DFT results

* IrF$_6$ + HI → IrF$_5$I + HF TS (protolysis, gas phase), quartet path, step 2 of 2: ωB97X-D3(BJ) Ir–F distance (bond broken in the reaction) 2.49 Å, Mayer bond order of the Ir–F bond broken in the reaction 0.19, H–I distance (bond broken in the reaction) 4.03 Å, Mayer bond order of the H–I bond broken in the reaction 0.00, Ir–I distance (bond formed in the reaction) 3.34 Å, Ir-I Mayer bond order (bond formed by the reaction) 0.23
* substitutional N at the O site in amorphous Ga$_2$O$_3$, at an O site originally bonded to Ga at 1.86 Å, Ga at 1.94 Å, Ga at 2.05 Å, Ga at 2.08 Å, Fermi level at the conduction band minimum, against ½N2 and ½O2: DD-PBE0 (remark: a learned potential made the glass; not checked against measurements, and a related check on crystals missed; one site in one model) E^f (q = +1) 6.44 eV, E^f (q = -1) 2.58 eV
* single adsorbed molybdenum atom on (110)-oriented tantalum strained 3% in biaxial tension: r²SCAN+rVV10 (remark: this method missed its lab check on metal adatoms; the program warned about an electronic state) adsorption energy referenced to the isolated gas-phase atom (negative if bound) -4.940 eV
* gas-phase reaction GaH2Et → GaHEt + H: a collision-limit estimate on ωB97M(2)//PBE0-D3(BJ) (remark: not checked against measurements) upper-bound log10 k(p→∞) at 200 °C, with k in s⁻¹ -20.6, upper-bound log10 k(p→∞) at 300 °C, with k in s⁻¹ -14.1, upper-bound log10 k(p→∞) at 400 °C, with k in s⁻¹ -9.5